Relaxed structures from a DFT study of Li on Ga's site at the threading screw (c-type) dislocation in GaN (P63mc)

They can include metastable forms and reference structures, such as a clean host or a free molecule. Learned potentials proposed many of the starting structures, and made any amorphous part.

The defect in the dipole's cell (Ga335LiN336, charge +2, net moment 2 μB), relaxed in r2SCAN:
672
Lattice="17.5781 -19.2567 2.5678 20.6375 19.2567 -2.5087 0 0 10.3674" pbc="T T T"
N 15.384 13.292 -1.356
N 16.968 10.535 -1.326
N 23.315 10.555 -1.313
N 24.894 13.326 -1.295
N 20.14 10.55 -1.241
N 18.546 13.312 -1.169
N 21.72 13.32 -1.154
N 23.291 16.09 -0.981
Ga 13.755 8.7 -0.903
Ga 26.525 8.724 -0.915
N 20.115 16.082 -0.925
Ga 15.352 11.446 -0.776
Ga 15.354 5.955 -0.657
Ga 24.944 5.969 -0.716
Ga 16.949 8.703 -0.677
Ga 23.338 8.717 -0.684
Ga 24.925 11.471 -0.743
Ga 20.143 8.714 -0.603
Ga 18.54 11.458 -0.607
Ga 21.734 11.464 -0.597
Ga 18.551 5.964 -0.517
Ga 21.747 5.971 -0.534
Ga 16.94 14.203 -0.54
Ga 23.318 14.217 -0.505
Ga 23.356 3.233 -0.381
Ga 20.128 14.209 -0.443
Ga 16.964 3.217 -0.336
Ga 20.159 3.224 -0.298
N 4.258 3.234 -0.236
Ga 18.521 16.953 -0.208
Ga 21.702 16.962 -0.208
Ga 12.213 0.478 -0.001
Ga 15.392 0.472 -0.022
Ga 18.578 0.473 -0.012
Ga 21.77 0.485 -0.015
N 32.856 3.26 0.009
N 7.501 3.225 0.078
Ga 2.635 2.286 0.246
N 9.306 0.322 0.279
Ga 23.391 -2.262 0.375
Ga 5.829 2.281 0.371
Ga 34.478 2.28 0.403
N 31.249 5.989 0.445
Ga 13.83 -2.282 0.463
N 9.053 5.951 0.517
N 28.251 -3.208 0.573
Ga 26.607 -2.213 0.613
Ga 31.316 2.265 0.645
N 29.656 3.261 0.577
N 10.62 8.706 0.712
N 29.657 8.735 0.708
N 29.79 -5.959 0.85
Ga 24.983 -5.018 0.787
N 8.956 -3.151 0.768
N 10.734 3.217 0.825
Ga 32.889 5.043 0.836
N 7.428 -5.926 0.909
Ga 12.246 -5.034 0.888
Ga 10.65 -2.271 0.9
Ga 9.05 2.398 0.884
Ga 7.394 5.035 0.887
N 28.076 5.964 0.883
N 12.224 5.949 0.982
N 26.488 8.728 1.041
Ga 10.65 -7.773 1.122
Ga 26.562 -7.792 1.1
N 28.85 0.43 1.054
N 13.794 8.703 1.053
Ga 28.136 -5.04 1.236
N 31.409 -3.204 1.205
N 24.93 5.929 1.24
Ga 8.985 7.783 1.164
N 15.386 11.453 1.179
N 24.899 11.494 1.213
Ga 9.062 -4.995 1.349
N 5.813 -3.166 1.318
N 26.563 3.118 1.267
Ga 29.734 5.045 1.271
N 15.378 5.927 1.3
N 16.968 8.694 1.277
N 23.324 8.71 1.27
N 18.553 11.467 1.347
N 13.803 3.148 1.435
Ga 10.584 5.039 1.402
N 18.56 5.935 1.437
N 21.745 5.938 1.421
N 20.145 8.705 1.351
N 21.728 11.476 1.356
N 16.968 14.23 1.415
N 23.304 14.251 1.45
Ga 7.476 -7.775 1.481
Ga 29.739 -7.799 1.474
Ga 12.166 7.794 1.55
Ga 28.118 7.8 1.51
N 20.133 14.236 1.511
N 34.524 -3.176 1.562
Ga 29.742 -2.379 1.613
Ga 28.238 2.226 1.641
N 16.977 3.17 1.621
N 23.36 3.164 1.576
Ga 31.34 -5.065 1.731
N 7.175 -0.377 1.69
N 29.687 -0.348 1.75
N 20.163 3.178 1.658
Ga 13.757 10.54 1.67
Ga 26.521 10.561 1.697
N 18.533 16.993 1.747
N 21.704 17.001 1.747
Ga 5.872 -5.038 1.781
N 4.168 -0.395 1.819
Ga 26.564 5.022 1.754
Ga 15.352 7.79 1.846
Ga 24.943 7.793 1.817
Ga 7.395 -2.274 1.892
N 1.027 -0.412 1.871
N 32.91 -0.406 1.935
N 15.404 0.404 1.935
N 18.578 0.422 1.943
N 21.751 0.427 1.941
N 24.955 0.379 1.897
Ga 13.76 5.04 1.872
Ga 16.95 10.533 1.906
Ga 23.336 10.551 1.916
Ga 15.361 13.266 1.877
Ga 24.923 13.313 1.933
N 36.076 -0.416 1.953
N 12.242 0.324 1.962
Ga 23.355 5.05 2.047
Ga 18.55 7.794 1.994
Ga 21.746 7.799 1.984
Ga 20.141 10.545 1.989
Ga 12.226 2.257 2.051
Ga 16.957 5.047 2.091
Ga 20.154 5.053 2.144
Ga 18.538 13.289 2.062
Ga 21.73 13.298 2.075
Ga 4.242 -2.286 2.199
N 20.199 -2.327 2.249
Ga 32.918 -2.316 2.213
N 2.624 2.348 2.202
Ga 24.972 2.297 2.219
Ga 23.312 16.052 2.247
N 15.414 -16.021 2.317
N 18.619 -16.023 2.262
N 17.008 -2.332 2.264
N 23.398 -2.334 2.337
Ga 8.78 0.361 2.312
Ga 15.386 2.298 2.309
N 5.814 2.371 2.321
Ga 20.119 16.04 2.303
N 13.826 -2.347 2.417
Ga 18.568 2.304 2.381
Ga 21.759 2.313 2.369
N 34.445 2.33 2.366
N 17.009 -13.285 2.503
N 20.218 -13.287 2.516
N 18.608 -5.07 2.475
N 21.806 -5.07 2.532
N 13.806 -13.273 2.644
N 18.611 -10.548 2.604
N 17.009 -7.809 2.62
N 20.211 -7.81 2.614
N 15.411 -5.073 2.569
N 26.621 -2.365 2.603
Ga 2.599 0.459 2.605
Ga 5.705 0.47 2.605
N 31.23 2.353 2.641
N 23.43 -13.293 2.703
N 21.817 -10.551 2.688
N 15.407 -10.544 2.674
N 25.003 -5.081 2.743
Ga 13.851 -0.451 2.741
Ga 16.997 -0.45 2.686
Ga 20.157 -0.447 2.685
Ga 23.288 -0.445 2.704
Ga 34.502 0.435 2.731
Ga 31.413 0.488 2.747
Ga 37.66 0.451 2.689
Ga 17.024 -16.973 2.817
N 13.809 -7.804 2.78
N 23.41 -7.811 2.761
N 12.219 -5.072 2.842
N 7.435 5.041 2.841
N 32.845 5.063 2.794
N 25.018 -10.551 2.928
N 12.205 -10.526 2.891
N 10.663 -2.36 2.869
Ga 26.176 -0.604 2.935
N 8.981 2.23 2.853
Ga 18.604 -3.203 2.966
Ga 21.778 -3.202 3.009
Ga 4.202 3.21 2.99
Ga 15.425 -14.22 3.125
Ga 18.61 -14.221 3.066
N 10.606 -7.765 3.079
N 26.603 -7.798 3.058
Ga 15.436 -3.207 3.051
Ga 10.805 -0.497 3.078
N 9.033 7.767 3.122
Ga 21.795 -14.222 3.157
Ga 17.017 -11.468 3.233
Ga 20.201 -11.468 3.242
Ga 17.02 -5.96 3.192
Ga 20.198 -5.958 3.178
N 28.195 -5.051 3.195
Ga 24.951 -3.23 3.193
Ga 32.87 3.187 3.227
N 29.638 4.998 3.235
Ga 15.427 -8.715 3.33
Ga 18.609 -8.714 3.252
Ga 21.791 -8.714 3.326
Ga 23.374 -5.961 3.316
N 9.007 -4.978 3.312
Ga 12.291 -3.226 3.337
Ga 7.376 3.166 3.296
Ga 13.833 -11.46 3.375
Ga 23.384 -11.469 3.412
N 7.431 -7.751 3.438
N 29.783 -7.793 3.431
Ga 13.845 -5.966 3.367
N 10.631 4.976 3.365
N 29.905 -2.437 3.523
N 12.206 7.761 3.508
N 28.07 7.78 3.467
Ga 12.238 -8.698 3.553
Ga 24.972 -8.714 3.552
Ga 26.554 -5.961 3.642
N 27.979 2.114 3.631
N 13.786 10.542 3.625
Ga 10.657 -11.454 3.657
Ga 10.648 -5.933 3.711
N 31.398 -5.065 3.688
N 5.84 -4.977 3.739
N 26.479 4.996 3.71
Ga 8.98 5.93 3.743
Ga 31.288 5.934 3.672
N 26.486 10.556 3.653
Ga 28.186 -3.238 3.79
Ga 29.645 3.151 3.798
N 13.8 4.995 3.829
N 15.378 7.773 3.802
N 24.904 7.782 3.772
N 15.356 13.331 3.829
Ga 9.061 -8.694 3.88
Ga 28.15 -8.714 3.892
N 7.421 -2.159 3.853
N 18.553 7.786 3.947
N 21.728 7.791 3.938
Ga 10.573 8.704 3.94
Ga 29.701 8.712 3.935
N 16.958 10.55 3.859
N 20.134 10.556 3.943
N 23.313 10.555 3.87
N 24.89 13.325 3.889
Ga 9.06 -3.163 3.982
N 12.253 2.192 4
Ga 10.606 3.17 4.047
N 16.97 5.017 4.045
N 23.312 5.029 4
N 18.531 13.325 4.017
N 21.714 13.324 4.03
Ga 29.743 -5.972 4.08
Ga 7.472 -5.932 4.136
N 20.143 5.028 4.098
Ga 28.115 5.952 4.108
N 32.959 -2.272 4.17
N 4.247 -2.233 4.154
N 24.871 2.251 4.173
Ga 12.164 5.946 4.21
N 23.283 16.092 4.204
Ga 29.785 -0.743 4.334
N 15.386 2.252 4.263
N 18.559 2.267 4.335
N 21.728 2.271 4.322
Ga 13.753 8.709 4.281
Ga 26.524 8.717 4.268
N 20.1 16.089 4.259
Ga 15.34 11.471 4.407
Ga 24.924 11.469 4.441
Ga 31.364 -3.292 4.481
Ga 5.884 -3.18 4.545
N 5.835 0.536 4.535
Ga 26.527 3.201 4.463
Ga 15.352 5.96 4.527
Ga 24.937 5.966 4.465
Ga 16.944 8.714 4.506
Ga 23.336 8.717 4.498
N 16.963 -0.488 4.64
N 20.139 -0.486 4.638
N 2.637 0.499 4.558
N 37.662 0.489 4.644
Ga 21.739 5.976 4.649
Ga 20.139 8.719 4.58
Ga 18.533 11.467 4.577
Ga 21.731 11.467 4.586
Ga 16.922 14.225 4.646
N 13.757 -0.498 4.697
N 23.284 -0.487 4.654
N 31.29 0.386 4.717
N 34.477 0.476 4.688
Ga 13.76 3.214 4.662
Ga 18.546 5.969 4.666
Ga 20.12 14.215 4.74
Ga 23.315 14.217 4.679
N 17.008 -16.92 4.774
Ga 34.512 -3.229 4.791
N 26.331 -0.504 4.788
Ga 27.964 0.474 4.849
Ga 16.958 3.22 4.848
Ga 23.328 3.243 4.798
N 18.587 -3.228 4.921
Ga 7.472 -0.405 4.933
N 4.247 3.239 4.947
Ga 20.144 3.229 4.886
N 18.607 -14.177 5.02
N 15.38 -3.228 5.007
N 21.787 -3.229 4.964
N 10.424 -0.351 5.037
Ga 18.502 16.964 4.978
Ga 21.693 16.964 4.976
N 15.405 -14.184 5.081
N 21.807 -14.171 5.111
N 16.997 -5.967 5.146
N 20.204 -5.968 5.132
N 24.985 -3.24 5.146
Ga 1.047 -0.464 5.101
Ga 4.241 -0.454 5.057
N 17.005 -11.444 5.187
N 20.209 -11.442 5.196
N 18.606 -8.706 5.205
Ga 32.897 -0.51 5.171
Ga 36.08 -0.477 5.184
Ga 12.192 0.486 5.205
Ga 15.377 0.474 5.166
Ga 18.553 0.474 5.174
Ga 21.708 0.484 5.18
Ga 24.803 0.541 5.191
N 32.797 3.198 5.189
N 13.802 -11.447 5.33
N 15.4 -8.705 5.284
N 21.812 -8.711 5.28
N 13.788 -5.96 5.322
N 23.409 -5.973 5.273
N 12.152 -3.199 5.3
N 7.491 3.228 5.261
N 23.416 -11.456 5.366
N 9.237 0.418 5.403
Ga 2.627 2.287 5.429
Ga 15.418 -16.06 5.543
Ga 18.602 -16.051 5.49
N 12.195 -8.703 5.509
N 25.017 -8.716 5.509
Ga 16.996 -2.283 5.494
Ga 20.177 -2.282 5.479
N 10.606 -11.471 5.614
N 26.618 -5.947 5.598
Ga 13.815 -2.282 5.648
Ga 23.355 -2.274 5.564
Ga 5.817 2.288 5.559
Ga 34.456 2.264 5.589
N 31.23 5.961 5.627
Ga 17.012 -13.303 5.732
Ga 20.195 -13.298 5.746
N 10.583 -5.936 5.669
Ga 18.601 -5.039 5.705
N 28.247 -3.141 5.729
N 9.053 5.95 5.701
Ga 18.605 -10.547 5.834
N 9.017 -8.704 5.837
N 28.197 -8.721 5.849
Ga 20.199 -7.794 5.845
Ga 15.419 -5.039 5.8
Ga 21.784 -5.038 5.762
Ga 26.525 -2.309 5.844
N 29.561 3.189 5.754
Ga 13.83 -13.306 5.872
Ga 23.381 -13.309 5.928
Ga 15.421 -10.549 5.904
Ga 21.792 -10.55 5.918
Ga 17.013 -7.794 5.851
Ga 31.255 2.245 5.877
N 10.62 8.71 5.896
N 29.655 8.727 5.891
Ga 13.828 -7.793 6.009
Ga 23.383 -7.796 5.993
N 29.779 -5.939 6.034
Ga 24.96 -5.038 5.987
N 8.939 -3.148 5.956
N 10.735 3.216 6.02
Ga 32.871 5.016 6.022
Ga 12.236 -10.549 6.118
N 7.424 -5.929 6.091
Ga 12.236 -5.029 6.073
Ga 10.626 -2.267 6.114
Ga 9.041 2.396 6.076
Ga 7.391 5.037 6.071
N 28.06 5.962 6.061
Ga 24.978 -10.554 6.157
N 12.223 5.95 6.166
N 13.793 8.706 6.236
N 26.486 8.728 6.224
Ga 10.646 -7.777 6.306
Ga 26.566 -7.782 6.286
Ga 8.986 7.784 6.347
Ga 28.148 -4.98 6.42
N 31.302 -3.096 6.422
N 26.467 3.189 6.43
Ga 29.711 5.027 6.438
N 24.901 5.957 6.421
N 15.387 11.456 6.36
N 24.898 11.493 6.396
Ga 9.056 -4.997 6.535
N 5.808 -3.167 6.504
N 15.374 5.926 6.484
N 16.965 8.695 6.46
N 20.14 8.709 6.534
N 23.316 8.719 6.452
N 18.55 11.472 6.531
N 21.725 11.48 6.539
N 13.799 3.141 6.623
Ga 10.585 5.039 6.592
N 18.554 5.937 6.621
N 21.731 5.949 6.603
N 16.967 14.242 6.6
N 23.305 14.25 6.633
Ga 7.474 -7.779 6.664
Ga 29.736 -7.781 6.659
N 34.486 -3.147 6.749
Ga 12.166 7.795 6.734
Ga 28.116 7.8 6.693
N 20.134 14.239 6.693
N 28.031 0.432 6.842
N 16.972 3.169 6.805
N 20.152 3.181 6.842
N 23.325 3.187 6.756
Ga 31.303 -5.003 6.916
N 7.161 -0.377 6.867
Ga 28.11 2.365 6.914
Ga 26.527 5.062 6.937
Ga 13.757 10.544 6.851
Ga 26.521 10.56 6.88
N 18.543 16.998 6.931
N 21.71 17.001 6.93
Ga 5.869 -5.039 6.964
Ga 29.7 -2.097 6.991
N 4.16 -0.393 7.007
Ga 15.35 7.789 7.03
Ga 24.932 7.809 7.003
Ga 7.386 -2.263 7.08
N 1.011 -0.409 7.056
N 36.036 -0.404 7.14
N 32.78 -0.334 7.14
N 15.4 0.398 7.121
N 18.572 0.421 7.13
N 21.741 0.426 7.135
N 24.872 0.439 7.123
Ga 13.757 5.036 7.056
Ga 16.95 10.534 7.088
Ga 23.333 10.556 7.1
Ga 15.364 13.269 7.056
Ga 24.923 13.311 7.116
N 12.23 0.295 7.153
Ga 12.229 2.231 7.243
Ga 23.338 5.065 7.233
Ga 18.547 7.795 7.177
Ga 21.74 7.806 7.169
Ga 20.139 10.549 7.172
Ga 18.537 13.293 7.243
Ga 16.954 5.047 7.275
Ga 20.148 5.055 7.329
Ga 21.729 13.299 7.258
N 18.608 -16.025 7.446
Ga 4.237 -2.285 7.382
N 17.006 -2.335 7.448
N 20.194 -2.327 7.434
Ga 32.877 -2.256 7.408
N 2.619 2.349 7.385
Ga 24.93 2.342 7.423
Ga 23.316 16.052 7.43
N 15.393 -16.032 7.5
N 23.388 -2.323 7.52
Ga 8.797 0.347 7.502
Ga 15.384 2.293 7.494
N 34.44 2.35 7.544
N 5.805 2.372 7.508
Ga 20.124 16.041 7.486
N 13.827 -2.36 7.599
N 29.189 -0.168 7.568
Ga 18.563 2.304 7.566
Ga 21.747 2.314 7.552
N 17.001 -13.292 7.687
N 20.213 -13.287 7.7
N 18.606 -5.072 7.659
N 21.803 -5.067 7.716
N 13.789 -13.297 7.828
N 18.608 -10.551 7.787
N 17.008 -7.814 7.804
N 20.21 -7.81 7.798
N 15.413 -5.079 7.753
N 26.588 -2.339 7.788
Ga 26.439 -0.441 7.833
Ga 2.591 0.46 7.788
Ga 5.71 0.468 7.788
N 31.223 2.422 7.829
N 23.428 -13.291 7.885
N 15.402 -10.555 7.858
N 21.816 -10.549 7.872
N 23.411 -7.804 7.947
N 24.997 -5.053 7.942
Ga 13.839 -0.461 7.921
Ga 16.995 -0.453 7.87
Ga 20.159 -0.447 7.871
Ga 23.312 -0.436 7.906
Ga 34.439 0.455 7.911
Ga 37.64 0.454 7.872
Ga 17.012 -16.974 8.001
N 13.81 -7.817 7.962
N 12.227 -5.093 8.024
N 8.963 2.263 8.04
N 7.424 5.056 8.025
N 32.851 5.081 7.973
N 12.199 -10.54 8.073
N 25.018 -10.549 8.112
Ga 18.604 -3.205 8.15
N 10.678 -2.423 8.069
Ga 31.2 0.526 8.085
Ga 18.605 -14.222 8.249
N 26.603 -7.789 8.241
Ga 15.438 -3.212 8.234
Ga 21.782 -3.197 8.191
Ga 4.197 3.211 8.173
Ga 15.417 -14.228 8.31
Ga 21.791 -14.219 8.341
N 10.606 -7.774 8.262
Ga 10.712 -0.541 8.274
N 9.032 7.767 8.305
Ga 17.014 -11.473 8.417
Ga 20.199 -11.467 8.426
Ga 18.609 -8.716 8.435
Ga 17.021 -5.965 8.376
Ga 20.199 -5.957 8.361
N 28.199 -5.029 8.378
Ga 24.972 -3.176 8.384
Ga 32.882 3.202 8.419
N 29.655 5.074 8.393
Ga 15.427 -8.723 8.513
Ga 21.792 -8.711 8.51
Ga 13.85 -5.978 8.55
Ga 23.378 -5.95 8.502
N 9.006 -4.998 8.494
Ga 12.303 -3.248 8.529
Ga 7.372 3.18 8.47
Ga 13.826 -11.473 8.558
Ga 23.384 -11.467 8.595
N 7.43 -7.758 8.621
N 29.783 -7.786 8.616
N 10.629 4.977 8.551
N 28.072 7.798 8.65
Ga 12.238 -8.708 8.735
Ga 24.974 -8.709 8.734
N 12.206 7.756 8.692
Ga 10.651 -11.467 8.838
Ga 26.558 -5.943 8.811
N 13.792 10.53 8.808
N 26.487 10.561 8.836
Ga 10.652 -5.942 8.893
N 31.405 -5.061 8.861
N 5.841 -4.985 8.922
N 29.902 -2.327 8.871
N 28.08 2.307 8.857
N 26.49 5.018 8.898
Ga 8.977 5.93 8.924
Ga 31.307 5.97 8.854
Ga 28.244 -3.208 8.977
N 7.427 -2.183 9.038
Ga 29.736 3.268 8.998
N 13.8 4.991 9.013
N 15.38 7.767 8.985
N 24.905 7.788 8.959
Ga 9.061 -8.7 9.063
Ga 28.149 -8.709 9.075
N 18.558 7.779 9.13
N 21.732 7.788 9.122
Ga 10.573 8.699 9.123
Ga 29.705 8.722 9.119
Ga 9.072 -3.183 9.155
N 12.242 2.183 9.189
Ga 10.569 3.151 9.192
N 16.973 5.014 9.23
N 23.322 5.026 9.187
Ga 29.746 -5.96 9.258
Ga 7.472 -5.94 9.319
N 4.252 -2.237 9.337
N 20.15 5.024 9.282
Ga 28.124 5.975 9.293
N 32.976 -2.229 9.355
N 15.389 2.251 9.448
N 24.925 2.278 9.372
Ga 12.161 5.94 9.393
Ga 28.32 0.487 9.478
N 18.57 2.266 9.52
N 21.751 2.273 9.506
Ga 31.373 -3.276 9.621
Ga 5.885 -3.189 9.726
N 2.651 0.499 9.74
N 5.868 0.522 9.725
Ga 26.567 3.232 9.682
N 16.983 -0.487 9.825
N 20.18 -0.479 9.826
N 26.631 -0.412 9.818
N 37.681 0.493 9.825
Ga 13.756 3.21 9.842
N 13.779 -0.504 9.88
N 23.386 -0.467 9.858
N 34.521 0.502 9.862
N 17.003 -16.918 9.956
Ga 34.514 -3.214 9.972
N 31.378 0.574 9.976
N 18.602 -3.224 10.105
N 21.815 -3.217 10.149
Ga 7.509 -0.439 10.095
N 18.606 -14.176 10.203
N 15.393 -3.228 10.191
Li 30.201 -0.847 10.159
Ga 4.256 -0.458 10.236
N 15.407 -14.179 10.264
N 21.804 -14.17 10.295
N 17.005 -5.965 10.33
N 20.213 -5.962 10.316
N 25.048 -3.19 10.348
Ga 1.059 -0.463 10.282
N 10.498 -0.428 10.262
Ga 32.919 -0.446 10.326
Ga 25.009 0.501 10.28
N 17.008 -11.442 10.37
N 20.21 -11.439 10.379
N 18.61 -8.703 10.388
Ga 36.097 -0.471 10.36
N 23.413 -11.451 10.549
N 13.807 -11.439 10.512
N 15.405 -8.703 10.467
N 21.816 -8.704 10.464
N 13.797 -5.962 10.506
N 23.423 -5.957 10.458
N 12.178 -3.215 10.491
Ga 15.418 -16.056 10.728
Ga 18.6 -16.05 10.674
N 12.201 -8.694 10.691
N 25.015 -8.719 10.691
Ga 17.008 -2.282 10.676
Ga 20.196 -2.277 10.66
N 10.615 -11.445 10.793
N 26.618 -5.965 10.771
Ga 17.013 -13.301 10.916
Ga 20.194 -13.296 10.929
N 10.59 -5.935 10.852
Ga 18.608 -5.035 10.889
Ga 21.795 -5.029 10.944
Ga 18.607 -10.545 11.018
N 9.019 -8.696 11.019
N 28.196 -8.727 11.032
Ga 17.017 -7.791 11.035
Ga 20.202 -7.789 11.028
Ga 15.426 -5.038 10.982
Ga 13.836 -13.297 11.055
Ga 23.375 -13.302 11.112
Ga 15.426 -10.546 11.088
Ga 21.792 -10.544 11.101
Ga 13.835 -7.791 11.193
Ga 23.388 -7.788 11.174
Ga 24.976 -10.555 11.339
Ga 12.245 -10.536 11.302
